Computed values

With DFT (r2SCAN), we obtain for a La dopant on a Sr site in LiSrP (space group #187) (1 of 8 replaced) a substitutional energy of -0.04 eV.
Calculations on a Ge dopant on an O site (site 3 of 3) in thortveitite-type Y2Si2O7 (4.76% Ge doping) with M06-2X yield a computed maximum bandgap in the neighbourhood of the Fermi energy of 4.581 eV and a computed ε(lowest unoccupied) − ε(highest occupied) of 4.581 eV.
Calculations on V2MoPd (space group #129) with hybrid DFT (HSE06) yield a computed E_gap of 0.00 eV.
Calculations on neutral Co on the Ru site (site 3 of 4) in Ru6CoCuAl8 (space group #123) (pure-element reservoirs, 32-atom supercell) with N12 yield a formation enthalpy of -0.04 eV.
Calculations on TiTa2Mo3 (space group #123) with PET-OMat-S (machine-learned potential) yield an elastic stiffness coefficient c44 of 12.29 GPa, a polycrystalline Poisson's ratio ν (Hill average) of 0.430, a polycrystalline longitudinal elastic wave velocity v_l of 4.501 km s⁻¹, a polycrystalline shear wave velocity of 1.579 km s⁻¹ and an elastic Debye temperature θ_D of 209.8 K.
With DFT (r2SCAN), we obtain for a sheet of NbCrS5 (space group P21/m) (2 layers) a work function φ of 5.21 eV.
With DFT (PBEsol), we obtain for neutral interstitial In in In2Ga2PSb3 (space group #166) (pure-element reservoirs, 32-atom supercell) (remark: doubtful) a formation enthalpy of 0.81 eV.
Calculations on the (110) surface of HfZrRuRh (space group F-43m) (6.9 Å film) with optB88-vdW (remark: doubtful: it includes the strain energy of another functional's geometry) yield a surface energy γ of 1.97 J m⁻².
Calculations on a (11-20) slab of ZrNiSi (space group #186) (d_slab = 4.0 Å) with hybrid DFT (HSE06) (remark: doubtful) yield a computed E_gap of 0.30 eV.
Calculations on neutral Y on the Sc site in Y2Sc2Ge2N (space group #139) (cell size N_atoms = 35) with DFT (PBEsol) yield a DOS near E_F (about ±0.4 eV) of 0.609 states/eV per atom.
Calculations on a Rh dopant on a Ta site in 2H-TaS2 (space group #194) (1 of 8 replaced) with vdW-DF3-opt1 (remark: doubtful: the cells may differ in a second way, such as a distortion that only some of them made, so their differences needn't come from the stated change) yield a DOS near E_F (about ±0.4 eV) of 0.406 states/eV per atom.
With hybrid DFT (HSE06), we obtain for a (001) film of Co2PtNi2 (about 8 Å thick ({110} on the underlying tetragonal axes)) a work function φ of 3.93 eV.
With SOGGA, we obtain for Zn substituting for Ga in MgIn9Ga2 (space group P4/mmm) (1 in 4) a DOS near E_F (about ±0.4 eV) of 0.424 states/eV per atom.
Calculations on Nb2Ir2GaBi (space group #122) with r2SCAN+rVV10 yield a heat of formation of -0.46 eV atom⁻¹.
With HSE06+D3, we obtain for a two-dimensional crystal of Sb2STe2 (space group #6) (1 ML) an electron effective mass m* of 0.14 m_e.
Calculations on a (0001) slab of Pt2Te (space group #194) (d_slab = 4.3 Å) with rVV10 yield a surface energy γ of 2.04 J m⁻².
With rVV10, we obtain for ZrFe4Ge2 (space group P42/mnm) a DOS near E_F (about ±0.4 eV) of 0.905 states/eV per atom, a spin polarization near the Fermi level of -2.93 % and a max. atomic spin moment m_s of 0.961 μ_B.
With DFT-LDA, we obtain for a (11-20) slab of CsTlTe (space group #156) (d_slab = 12.4 Å) an E_vac − E_VBM of 3.95 eV.
With hybrid DFT (HSE06), we obtain for a (1 1 0) slab of Fr2TlAlF6 (space group #225) (d_slab = 12.9 Å) a surface energy γ of 0.23 J m⁻².
With PBEsol+DMFT, we obtain for a Zr dopant on a Ti site (13-fold site) in Ti4MnCu (space group #123) (1 of 16 replaced) a largest paramagnetic-state d-shell local moment at long times of 0.435 μ_B and a maximum instantaneous local moment of a d shell of 1.880 μ_B.
With HSE03+SOC, we obtain for the (110) surface of Sr2MgAg (space group P4/mmm) (5.5 Å film) (remark: doubtful) a DOS near E_F (about ±0.2 eV) of 0.973 states/eV per atom.
With DFT (PBEsol), we obtain for V2MnCo9 (space group #123) a DOS near E_F (about ±0.4 eV) of 1.192 states/eV per atom, a spin polarization near the Fermi level of 22.65 %, a Voigt–Reuss–Hill shear modulus of 168.4 GPa, a Young's modulus (Voigt–Reuss–Hill average) of 417.7 GPa, an elastic stiffness coefficient c11 of 419.5 GPa and an elastic stiffness coefficient c12 of 189.2 GPa.
With DFT (r2SCAN), we obtain for the (101) surface of LaRhNiSnAs (space group P4/nmm) (11.9 Å film) a nearest-neighbor distance averaged over all atoms of 2.549 Å, a vertical distance between the film's topmost and bottommost nuclei of 10.85 Å and a shortest interatomic distance d_min of 2.316 Å.
Calculations on CuTa2O6 (space group #2) with DFT (PBEsol) (remark: not the ground state; without LO-TO splitting) yield a top zone-centre optical mode of 856 cm-1.